Calculated properties

At the LAK on r2SCAN geometries level, a Zn atom (with a share of the trapped electrons; neighbours O at 1.91 Å; nearest metal Zn at 2.35 Å; 4.54 Å from the defect) at an O vacancy holding one H (charge -1; as H on metal; the missing O was bonded to 1 In, 2 Ga and 1 Zn; nearest metals Ga at 1.9 Å, Ga at 2.2 Å, In at 2.3 Å, Ga at 2.9 Å and Zn at 3.0 Å) in a-InGaZnO4 (low density, 4.75 g/cc) (remark: such values missed their lab check; a learned potential made the glass; metals trap two of the electrons, and in HSE06 such forms are almost never as stable as charge +1) shows a ⁶⁷Zn NQCC (C_Q) of -47.6 MHz and an electric field gradient asymmetry parameter of 0.10.